crystal & space group & system & functional & result \\
\hline
CuAu-ordered Ga₀.₅Al₀.₅As & P4̄m2, #115 & Cu_Ga, ordered alloy & DD-RSH-CAM & distance between Cu and its nearest neighbor As in the 0 charge state 2.43 Å; Cu off-site displacement, q = 0 0.05 Å; distance between Cu and its nearest neighbor As in the -1 charge state 2.44 Å; Cu off-site displacement, q = -1 0.01 Å; distance between Cu and its nearest neighbor As in the -2 charge state 2.40 Å; Cu off-site displacement, q = -2 0.01 Å \\
In3AlAs4 & P-43m & interstitial Cu, an ordered alloy & HSE & distance between Cu and its nearest neighbor As in the +1 charge state 2.56 Å \\
zincblende gallium arsenide & F4̄3m, #216 & Cu_Ga & HSE & distance between Cu and its nearest neighbor As in the 0 charge state 2.35 Å; Cu off-site displacement, q = 0 0.01 Å; distance between Cu and its nearest neighbor As in the -1 charge state 2.36 Å; Cu off-site displacement, q = -1 0.01 Å; distance between Cu and its nearest neighbor As in the -2 charge state 2.35 Å; Cu off-site displacement, q = -2 0.03 Å \\